Calculated properties

Formula; Symmetry; Case; Functional; Result
Ba2PbTi4SnO12; Pmm2; -; HSE06; calculated band-gap energy (incl. SOC) 2.74 eV
Cd3MgP8Si4; Cc, No. 9; -; HSEsol; "calculated band-gap energy (incl. SOC) 2.33 eV; calculated density 3.61 g/cm3; energy relative to competing phases 2 meV/atom"
La14O45Ti12; P312, No. 149; -; r²SCANh; "calculated band-gap energy (incl. SOC) 4.06 eV; calculated density 6.17 g/cm3; energy relative to competing phases 37 meV/atom"
CeTh7O16; Fm-3m; -; HSE06; "calculated band-gap energy (incl. SOC) 3.56 eV; calculated density 9.77 g/cm3; energy relative to competing phases 5 meV/atom"
O16Sn7Ti; Cmmm, No. 65; -; HSE06; calculated band-gap energy (incl. SOC) 3.24 eV
LiNbO3-type ZnGeO3; R3c; temperature: 300, bands: hse06, carriers: electrons, doping: 19; derived from HSE06 and from r²SCAN's bands fitted to HSE06's (with spin-orbit coupling); calculated band-gap energy (incl. SOC) 3.71 eV
Cu3GeLi5O12Ti3; P-1, No. 2; -; r²SCAN+U; calculated band-gap energy (incl. SOC) 2.16 eV
Au5Gd3O12; C2/c, No. 15; -; HSE06; calculated band-gap energy (incl. SOC) 2.43 eV